Crystal; Case; Theory; Remark; Mean energy of the majority-spin Nb d level in the conduction band (above the valence band edge) [eV]; Bottom of the majority-spin Nb d level in the conduction band (above the valence band edge) [eV]; Top of the majority-spin Nb d level in the conduction band (above the valence band edge) [eV]; Filling of the majority-spin Nb d level in the conduction band [%]; Share on Nb of the majority-spin Nb d level in the conduction band [%]
MgZnO2 (Pmc21) with 6.25% of the Zn sites occupied by Nb (1.3×10²¹ cm⁻³); ordered alloy, periodic array of neutral dopants, at the undoped r2SCAN lattice, no spin-orbit coupling; TASK on r2SCAN geometries; not checked against measurements; 5.55; 5.31; 6.16; 0.0; 59